At the rev-vdW-DF2 level, ordered Mg₀.₅Cd₁.₅Sb₄SiBr₈ in P3m1, trigonal shows a ρ_calc of 4.46 g cm⁻³ and a decomposition energy (negative if stable) of 44 meV atom⁻¹. According to G0W0@r2SCAN (with r2SCAN's spin-orbit coupling added), PdSiSe in Pca2₁, orthorhombic has a calculated Eg^dir (G0W0+SOC) of 1.10 eV and a calculated offset of the smallest direct gap above the band gap in G0W0 with SOC of 0.47 eV. According to r2SCAN+rVV10, a neutral v_{V} center in Mg₃VS₄ in R3̄m, rhombohedral (V-rich) has an energy of formation of 1.66 eV. According to r²SCAN, La2CuAlO6 in Pmna has a calculated Eg of 0.86 eV. At the PBEsol level, Eu₄Hf₁₃N₂₁ in C2/m, monoclinic (remark: the magnetic order is undecided) shows a largest atomic magnetic moment of 6.14 μ_B, a saturation magnetization of 0.61 T, a modulus of the electron spin polarization P(EF) of 98 % and an energy gain of the FM state over the most stable alternative spin configuration of 1 meV per magnetic atom. According to r²SCAN, a (010)-oriented RbLi₆(BO₃)₂F surface in Pnma, orthorhombic (alternative slab cut) has a surface energy γ of 0.53 J/m². According to r2SCAN+rVV10, a (102)-oriented Al₄BiSb₃ surface in I4̄2m, tetragonal has an ionisation energy of 4.94 eV. At the RPA on RPBE's orbitals, for r2SCAN+rVV10's lowest face level, AcS in Fm-3m shows a RPA surface energy of 0.75 J/m².